DFT results

crystal  symmetry  functional  highest polar longitudinal optical phonon frequency [cm^-1]
double perovskite Sr₂ErRuO₆  -  r2SCAN and HSE06  737
Sr₆HfO₈  Fm-3m  r2SCAN  515
genthelvite (Zn₄Be₃Si₃O₁₂S)  -  r2SCAN  1034
CsErCdTe₃  Cmcm  r2SCAN and r2SCAN+rVV10  176